* BiMnSnO₆ (P4₂nm, #102), (110) surface, O-terminated, with O, O and Bi₂Mn₂Sn₂O₆ beneath: r2SCAN mean surface energy 0.68 J/m², mean tensile surface stress averaged over directions 1.5 N/m
* Y7Rh3 (P63mc), (10-11) surface, ending in Rh over 2 Y and, on the other side, ending in 3 Y over Y: r2SCAN mean surface energy 1.13 J/m², mean tensile surface stress averaged over directions 1.1 N/m
* Ca₂Ni₁₂P₇ (P6̄, #174), (112̄0) surface, P-terminated, with Ni (out of NiP) and Ni beneath and, on the other side, terminated by P (out of NiP), with 2 Ni beneath: r2SCAN mean surface energy 1.46 J/m², mean tensile surface stress averaged over directions 1.1 N/m
* double perovskite Ba₂MgUO₆, (100) surface, Ba₂O₂-terminated, with MgUO₄ beneath and, on the other side, MgUO₄-terminated, with Ba₂O₂ beneath: r2SCAN mean surface energy 1.07 J/m², filled surface states above valence top 1.08 eV, empty surface states below conduction bottom 0.25 eV, mean tensile surface stress averaged over directions 2.3 N/m
* HfCo₃B₂ (P6/mmm, #191), (101̄0) surface, HfCo-terminated, with B beneath and, on the other side, B-terminated, with 2 Co beneath: r2SCAN mean surface energy 3.01 J/m², mean tensile surface stress averaged over directions 1.9 N/m
* ZnSiAsP (Cc, #9), (201̄) surface, SiAs-terminated, with ZnP beneath and, on the other side, ZnP-terminated, with SiAs beneath: r2SCAN mean surface energy 0.87 J/m², empty surface states below conduction bottom 0.68 eV, mean tensile surface stress averaged over directions 0.8 N/m
* Sc2Co (I4/mcm), (110) surface, ending in 2 Sc over Sc and, on the other side, ending in Sc over 2 Co: r2SCAN mean surface energy 1.45 J/m², mean tensile surface stress averaged over directions 1.0 N/m
* SrB₄S₇ (Pmn2₁, #31), (100) surface, SrS-terminated, with BS₂ beneath and, on the other side, BS₂-terminated, with S beneath: r2SCAN mean surface energy 0.56 J/m², filled surface states above valence top 0.24 eV, empty surface states below conduction bottom 1.39 eV, mean tensile surface stress averaged over directions 0.5 N/m
* HoCuAl (P-62m), (11-21) surface, ending in 2 Cu over 2 Ho and, on the other side, ending in Al over Cu: r2SCAN mean surface energy 1.41 J/m², mean tensile surface stress averaged over directions 1.0 N/m
* Ag₃CuIn₄Te₈ (P4̄, #81), (101) surface, AgCu-terminated, with 2 Te and Ag beneath and, on the other side, terminated by 2 Te, with 2 In beneath: r²SCAN+rVV10 mean surface energy 0.43 J/m², mean tensile surface stress averaged over directions 0.2 N/m
* ScFe4Al (F-43m), (100) surface, ending in half a plane of Fe over Al and, on the other side, ending in half a plane of Fe over Sc: r2SCAN mean surface energy 2.01 J/m², mean tensile surface stress averaged over directions 0.8 N/m
* type-I clathrate Si, (100) surface, terminated by 6 Si, with 2 Si beneath and, on the other side, terminated by 2 Si, with 4 Si beneath: r2SCAN mean surface energy 1.26 J/m², mean tensile surface stress averaged over directions 0.2 N/m [lab value: Si (diamond, Fd-3m): surface energy 1.36 J/m² (single crystal, (100) face)]
* TmRh₃C (Pm3̄m, #221), (100) surface, TmRh-terminated, with Rh₂C beneath and, on the other side, Rh₂C-terminated, with TmRh beneath: r2SCAN mean surface energy 1.92 J/m², mean tensile surface stress averaged over directions 3.6 N/m
* MgPd₄Au₃ (I4/mmm, #139), (001) surface, terminated by 2 Pd, with MgAu beneath and, on the other side, terminated by 2 Au, with 2 Pd beneath: r2SCAN mean surface energy 1.44 J/m², mean tensile surface stress averaged over directions 2.5 N/m
* CaCu3Ru4O12 (Im-3), (100) surface, ending in 2 O over 2 O and 4 Ru and, on the other side, ending in CaCu3O4 over 2 O: r2SCAN mean surface energy 1.46 J/m², mean tensile surface stress averaged over directions 0.5 N/m
* CoNi3Si8 (Pm-3m), (110) surface, ending in Ni2Si4 over CoNiSi4 and, on the other side, ending in CoNiSi4 over Ni2Si4: r2SCAN mean surface energy 1.51 J/m², mean tensile surface stress averaged over directions 3.7 N/m
* hexagonal BaFeO₃, (101̄1) surface, Fe-terminated, with BaO beneath and, on the other side, BaO-terminated, with Ba₂O₅ beneath: r2SCAN mean surface energy 0.94 J/m², mean tensile surface stress averaged over directions -0.3 N/m
* ordered AgTe₀.₅Se₁.₅ (Cc, #9), (100) surface, terminated by Ag₂Te₀.₅Se₂.₅ (out of Ag₂TeSe₃), with Ag₂TeSe₃ beneath and, on the other side, terminated by Te₀.₅Se₀.₅ (out of Ag₂TeSe₃), with Ag₂TeSe₃ beneath: r²SCAN+rVV10 mean surface energy 0.50 J/m², mean tensile surface stress averaged over directions 0.6 N/m
* Sc2Mg2CuAu2Zn (P-4m2), (001) surface, ending in half a plane of AuZn over ScMg: r2SCAN mean surface energy 1.45 J/m², mean tensile surface stress averaged over directions 0.9 N/m
* Dy3InN (Pm-3m), (111) surface, ending in Dy3In over N and, on the other side, ending in N over Dy3In: r2SCAN mean surface energy 1.55 J/m², mean tensile surface stress averaged over directions 0.3 N/m
* Ti₃InN (Cmmm, #65), (100) surface, TiIn-terminated, with Ti beneath and, on the other side, Ti-terminated, with N beneath: r2SCAN mean surface energy 1.79 J/m², mean tensile surface stress averaged over directions 2.4 N/m
* Ca2Rh4ZnGa3 (P-4m2), (101) surface, ending in 1.5 Ca (out of 2 Ca) over RhGa and, on the other side, ending in 0.5 Ca (out of 2 Ca) over RhZn: r2SCAN mean surface energy 1.41 J/m², mean tensile surface stress averaged over directions 1.0 N/m
* Ca4Ru2O9 (P21/c), (10-1) surface, ending in 3 O over CaRu2 and, on the other side, ending in O over Ca3O: r2SCAN mean surface energy 1.22 J/m², filled surface states above valence top 0.57 eV, empty surface states below conduction bottom 0.14 eV, mean tensile surface stress averaged over directions 0.4 N/m
* ScPd (Pm-3m), (100) surface, ending in Sc over Pd and, on the other side, ending in Pd over Sc: r2SCAN mean surface energy 1.72 J/m², mean tensile surface stress averaged over directions 0.8 N/m